Calculated properties

1. rock salt ZrC (space group Fm-3m, no. 225): LDA (remark: without LO-TO splitting) top optical phonon 449 cm-1; vs lab value: zone-centre TO phonon = 13 THz (zone-centre optical mode, TO and LO not distinguished)